First-principles data

Crystal  Symmetry  Case  Theory  Remark  Result
LaH2Cl  -  neutral missing H atom (v_H) (6-fold site) in a sheet, vs. pure elements, 72 atoms/cell  r2SCAN+D3(BJ)  -  formation enthalpy 1.16 eV
tetragonal Ca2PtAuN  P4/mmm  neutral Pt-on-Au antisite (Pt_Au), 30-atom supercell  PBEsol  -  DOS within ~0.4 eV of E_F 0.405 states/eV per atom
InCrS3  -  Cl on the S site (Cl_S) (next to 1 Cr and 2 In) in a sheet, 1 out of 12  r2SCAN  -  computed widest DOS gap near the Fermi level E_F 0.642 eV; computed occupied-unoccupied gap 0.576 eV
tetragonal Sr2Pd  I4/mcm  (100) surface plane, 14.9 Å thick layer  PBEsol  doubtful  DOS within ~0.2 eV of E_F 0.490 states/eV per atom
monoclinic Zr8C3N2  C2/m  neutral O interstitial defect (O_i), 26-atom supercell  GAM  -  DOS within ~0.4 eV of E_F 0.366 states/eV per atom
Zr3AlN  -  slab cut parallel to the (110) plane, slab thickness of about 10 Å  PBEsol  -  unit-cell parameter a 5.964 Å; b-axis length 8.933 Å; mean nearest-neighbour distance 2.307 Å; out-of-plane distance between the outermost atoms 8.325 Å
monoclinic ordered In0.5Al0.5Cl3  C2  free-standing 2D crystal, number of layers: 4  HSE06+D3  -  mean nearest-neighbour distance 2.354 Å; out-of-plane distance between the outermost atoms 20.89 Å; average interlayer spacing 6.048 Å
rhombohedral ZnInF6  R-3  (11-20) surface plane, 10.5 Å thick layer  HSE06  -  computed VBM–CBM gap 0.00 eV